According to r2SCAN, rhombohedral BiFeAl2O6 (R3) (remark: not the ground state) has a net spin moment of 0.50 μB per atom.

At the LDA level, HfAl (P-6m2) shows an electronic DOS in a window of about ±0.2 eV centered on the Fermi energy of 1.105 states/eV per atom and a mean Fermi speed of 3.726 10⁵ m/s.

At the LDA level, SnGeSb2Se5 (R3m) shows a ΔHf of -0.24 eV atom⁻¹.

Experimentally, Ba0.5Sr0.5TiO3 (alloy, Pm-3m) has an optical gap of 3.96 eV (film). According to GLLB-SC, tetragonal BST 50/50 (I4mm) ([100] axis strained uniaxially by +4.5%) has a calculated E_gap of 3.68 eV.

According to PBE, monoclinic ordered Na0.5Li0.5C (C2/c) has a calculated E_gap of 3.50 eV.

According to LAK, rhombohedral TiBiSc2O6 (R3) has a net spin moment of 0.10 μB per atom.

According to vdW-DF2, CdZnSSe (P3m1) has a min. optical phonon freq. at Γ (imag. as negative) of 48.72 cm^-1.

According to revTPSS, tetragonal ordered In0.5Al0.5Sb (P-4m2) ((110) in-plane biaxial strain of -1%) (remark: doubtful) has a me* of 0.06 m0.

According to PBE+D3(BJ), rhombohedral InAlO3 (R3m) has a me* of 0.26 m0.

At the r2SCAN+D3(BJ) level, monoclinic WMoS2Se2 (Pm) ((001) in-plane biaxial strain of +1%) shows a lattice constant a of 5.654 Å, a unit-cell parameter b of 3.266 Å, a unit cell dimension c of 12.70 Å, a density ρ of 7.106 g/cc, a mean nearest-neighbour (NN) spacing of 2.449 Å and a shortest bond length from Mo to its first coordination sphere of 2.412 Å.

In experiments on TiO2 (anatase, I41/amd) at ambient pressure, the electron mass is 1 m_e (smallest effective mass, slightly oxygen-deficient). According to mBJ, rutile TiO2 (P42/mnm) (at 4.5 GPa) (remark: doubtful) has a me* of 0.82 m0.

At the r2SCAN+rVV10 level, hexagonal Mg4Ga2O7 (P63/mmc) (at 8 GPa) shows a directional harmonic mean hole mass ⟨1/mh*⟩⁻¹ of 2.576 m0.

According to SevenNet-l3i5+D3(BJ) (machine-learned potential), orthorhombic ordered Ge0.5Si0.5O2 (Cmmm) ((001) in-plane biaxial strain of +1%) has a mean atomic volume of 8.8 Å3/atom.

According to rigid-ion Morse (force field), rhombohedral zinc zirconate (R3c) has a C44 of 111.5 GPa, a Poisson's ratio (Voigt–Reuss–Hill average) of 0.268, an aggregate compressional wave velocity VP of 7.282 km s⁻¹, a shear sound speed (polycrystalline) of 4.098 km s⁻¹ and a Debye temperature from elastic wave velocities of 600.7 K.

According to PBEsol, monoclinic C2Si3 (C2/m) has an average distance from the C site to its 4 nearest neighbors of 1.904 Å.

According to PBEsol, a sheet of MoSSe (remark: doubtful) has a conduction band minimum below the vacuum level of 3.63 eV.